First-principles data

Compound & Space group & Case & Functional & Remark & Result & measured \\
\hline
2H-WS$_2$ & - & H at an interstitial site, 2H polytype, at the measured lattice, charge -1, Cs symmetry, local vibrational mode: the 2nd highest of 4, a bend or wag of H across its bond to S & HSE06 & - & harmonic frequency ω 856 cm^-1 & - \\
a-SiO$_2$ surface at a coverage of 4.1 OH/nm² & - & band of the O-H stretch of hydrogen-bonded OH bonded to Si (one mode per cell) at the reacting site after the step O-H* + O-HfCl3* → (O)2HfCl2* + HCl (earlier: HfCl4 binds at O-H and loses Cl as HCl), 1.5 nm² supercell & r2SCAN+rVV10 & one small patch, and a learned potential made the glass; the product may have lower forms & avg. bond length (stretching bonds) 0.972 Å; bond-parallel Cartesian force constant k$_∥$ between the two bonded atoms 44.0 eV/Å²; H···O hydrogen bond distance 1.80 Å & - \\
zincblende Ge$_{0.5}$Si$_{0.5}$ & - & Na at an interstitial site, ordered model, q = +1, n$_{def}$ = 1×10²⁰ cm⁻³, without phonon-carrier scattering & r2SCAN + T-matrix and Boltzmann transport & this method missed its lab check on dopants that give free carriers; the real, disordered material conducts heat much less well & κ$_{ph}$ at 300 K for a 20 nm phonon-boundary scattering length 8.18 W m-1 K-1; κ$_{ph}$ at 300 K for a 100 nm phonon-boundary scattering length 19.0 W m-1 K-1; κ$_{ph}$ at 300 K for a 1000 nm phonon-boundary scattering length 44.6 W m-1 K-1 & - \\
(0001) face of beta-Si$_3$N$_4$ carrying 6.0 NH$_2$ sites and 6.0 NH sites per nm² & - & band of the rock of CH3 bonded to N (mixed with the rock of CH3 bonded to C; the higher in wavenumber of 2 such; 3 modes per cell) at the reacting site after the step N-H* + Hf(NEtMe)4 → N-Hf(NEtMe)3* + HNEtMe, 1.5 nm² supercell & rev-vdW-DF2 & not checked against measurements; the product may have lower forms & per-cell infrared absorption intensity for light polarized normal to the surface 6.4 km/mol & - \\
the 180° domain wall on (010) in polar orthorhombic (Pca21) HfO2 & - & with the tetragonal pattern kept and the polar layers in register, at -3% biaxial strain across the polar axis & r2SCAN+rVV10 & not checked against measurements & computed VBM–CBM gap (of a single domain, on the supercell's k-mesh) 4.90 eV; computed VBM–CBM gap (with the walls, on the supercell's k-mesh) 4.80 eV; E$_{VBM}$ − E$_{VBM}$(single domain) 0.14 eV; conduction band edge energy referenced to the single-domain conduction band edge 0.04 eV & - \\
zincblende GaP & F$\bar{4}$3m & Mn atom occupying a Ga lattice site, lowest-energy structure taken separately for each charge & HSE06 & not checked against measurements & acceptor level (-/0) above E$_v$ 0.23 eV; rate of change with pressure of E$_T$ − E$_V$ for the (0/-1) level 8 meV/GPa; pressure dependence of the (0/-1) level depth below E$_C$, d(E$_C$ − E$_T$)/dP -28 meV/GPa & GaP (F-43m): defect level above the valence band 0.4 eV (for Mn, deep acceptor) \\
Y-doped tetragonal (P42/nmc) ZrO$_2$ with Y on 12.5% of cation sites and compensating vacancies on 3.12% of O sites & - & in-plane cell vectors of the polar phase's (111) plane scaled by -2% biaxial strain, own orientation of lowest energy, one special quasi-random Zr$_{28}$Y$_4$O$_{62}$ cell & PBEsol & not checked against measurements; the tetragonal cell is distorted, and is tetragonal only on average & shortest axis of the pseudocubic unit cell 5.106 Å; median of the three pseudocubic lattice parameters 5.108 Å; longest pseudocubic axis 5.118 Å & - \\
the aqueous oxidation of the Ge-Ge bond of GeH(GeH3)(OH)-GeH3 (a cluster model of germanium) by HO2⁻ & - & 3 further explicit waters, etchant at 1 mol/L, one-step oxidation & ωB97M-V/SMD//B3LYP-D4 & this method missed its lab check & electronic energy ΔE of the prereaction complex referenced to the free reactants -41.3 kJ mol⁻¹; electronic energy of the transition state relative to the separated reactants (2 Ge-O bonds form, Ge-Ge breaks, O-O breaks and H transfer) 22.2 kJ/mol; electronic energy of the post-reaction complex with respect to the separated reactants -409.5 kJ mol⁻¹ & - \\
(111) surface of iridium with 25% of its fcc hollows occupied by oxygen in a 2×2 superstructure & - & C atom (in C6H5CoO; bonded to O and Co, and to 3 Ir of the surface) of reacted CoCp(CO)2 (split into C6H5CoO (on Ir) and CO (on Ir)), adsorbate coverage of 0.98 per nm² & r2SCAN on r2SCAN+rVV10 geometries & other products may be lower & ground-state q$_{Bader}$(C) 0.59 e; QTAIM charge of C in the presence of the core hole, including the hole's charge -0.14 e; Bader electron gain ΔN of the adsorbate in response to core ionization (overestimates the transferred charge) 1.11 & - \\
WO$_2$F$_2$(ads) → WO$_2$F(ads) + F(ads) on the W(110) surface & - & - & harmonic transition-state theory on r2SCAN+rVV10//rev-vdW-DF2 & the same calculation in rev-vdW-DF2 missed its lab check on barriers & decadic logarithm of the forward rate coefficient in s⁻¹ at 200 °C 3.8; decadic logarithm of the forward rate coefficient in s⁻¹ at 300 °C 5.4; decadic logarithm of the forward rate coefficient in s⁻¹ at 400 °C 6.5; log10(k$_{rev}$/s⁻¹) at 300 °C, per site at unit coverages 4.2; log10 of the probability of reaction per surface impingement from the gas at 300 °C 0.0 & - \\
SiCl$_2$ + I⁻ channel of DEA to gaseous SiCl$_2$I & - & - & r2SCAN-D4//ωB97X-D3(BJ) & not checked against measurements & thermodynamic threshold energy at 0 K -1.30 eV & - \\
splitting of Si(CH$_3$)$_2$(OH)–OH (a cluster mimicking low-k organosilica) at the Si–O bond by F⁻ in water & - & 1 M etchant, 3 more waters treated explicitly, associative channel & ωB97M-V/C-PCM//B3LYP-D4 & this method missed its lab check; the change with temperature is unreliable & log10 of the Eyring rate constant per bond (s⁻¹) at 80 °C and 1 M etchant -2.0 & - \\
H-covered Si(001)-2×1, with one C atom just under the site & - & reaction H* + H* → H2(g) (recombinative desorption) at neighbouring atoms of two dimers in one row (Si-H and Si-H), 2.36 nm² cell & transition-state theory on ωB97M-V//r2SCAN+rVV10 with a CCSD(T) cluster correction & r2SCAN+rVV10 missed its lab check on barriers & log₁₀ of the first-order rate constant for barrier crossing at 400 °C, in s⁻¹ -9.0; log₁₀ of the first-order rate constant for barrier crossing at 600 °C, in s⁻¹ -3.8; log₁₀ of the first-order rate constant for barrier crossing at 800 °C, in s⁻¹ -0.5; log₁₀ of the first-order rate constant for barrier crossing at 1000 °C, in s⁻¹ 1.7 & - \\
La-Os compound La$_3$Os & Pnma & r²SCAN meta-GGA geometry, axes labelled b, a, c from longest to shortest & r2SCAN with spin–orbit coupling & - & specific Sharvin conductance, (001) plane 0.130 ×10¹⁵ S/m²; specific Sharvin conductance, (100) plane 0.152 ×10¹⁵ S/m²; specific Sharvin conductance, (010) plane 0.182 ×10¹⁵ S/m²; specific Sharvin conductance, (110) plane 0.170 ×10¹⁵ S/m²; specific Sharvin conductance, (101) plane 0.148 ×10¹⁵ S/m²; specific Sharvin conductance, (011) plane 0.158 ×10¹⁵ S/m² & - \\
isolated slab with 6 metal-atom layers built from bulk ferroelectric Pca21 Hf$_{0.5}$Zr$_{0.5}$O$_2$ in the (001) orientation & - & polar axis c, Hf and Zr in alternate planes, with 2 × (O replaced by NH) on each face per 26 Å² cell, faces named by its polarization as cut & r2SCAN+rVV10 & not checked against measurements; the film left that phase as it relaxed, and what it became depends on the search & excess normal force per unit width per face along the 5.04 Å cell edge (positive in tension) -3.71 N/m; half the slab's total excess 2D stress perpendicular to the 5.04 Å lattice vector (tensile positive) 2.01 N/m; excess shear stress abs(σ$_{12}$) per slab surface (axis 1 along the 5.04 Å lattice vector) 3.79 N/m & - \\
zinc blende GaN with B on 25% of the cation sites & - & stress-free, one quasi-random Ga36B12N48 cell & PBEsol & not checked against measurements & ΔE vs. wurtzite (B4) 12.3 meV per formula unit & - \\